Within r²SCAN+rVV10, the (10-17) surface of Lu2AsTe (R-3m) is found to have a surface formation energy of 0.99 J/m^2.
A Pd-for-Ga substitution in Sr3Ga2O6 (I4/mmm, No. 139) was studied in the study of a defect (r²SCAN, against HSE06's band edges), where its defect formation energy for a midgap Fermi level, minimized over the allowed atomic chemical potentials equals 0.81 eV.